Simulation summary

Calculations on TaRbSe3 (C2/m, monoclinic) (NM calculation) with r²SCAN+rVV10 yield a theoretical density of 6.09 g/cm^3 and an atomisation energy per atom of 4.52 eV/atom.
Calculations on CrMnPt2 (I4/mmm) with PBE yield a total magnetic moment per atom of 0.00 Bohr magnetons per atom.
Calculations on Li2TiO3 (lithium metatitanate) (Fddd, orthorhombic) with r²SCAN yield a K0 of 125 GPa.
Calculations on Mo2V3Fe3O18 (P3, trigonal) with r²SCAN+U yield a ΔEf of -2.00 eV/atom.
With HSE06, we obtain for cubic perovskite EuLiH3 a largest atomic magnetic moment of 6.82 Bohr magnetons, a magnetization of 1.54 T and an energy of the lowest non-ferromagnetic order relative to the ferromagnetic state of 7 meV per magnetic atom.
Calculations on CsMnAu5Zn2 (P1) with r²SCAN yield a largest atomic magnetic moment of 4.18 Bohr magnetons, a magnetization of 0.25 T and an absolute value of the spin polarization at EF of 2 %.
With PBE, we obtain for Mn3S16 (P1, triclinic) a theoretical density of 2.14 g/cm^3, an energy relative to the most stable decomposition products of 36 meV/atom and an atomisation energy per atom of 3.43 eV/atom.
With HSE06, we obtain for NaKS2O7 (P1, triclinic) a computed band gap of 7.23 eV.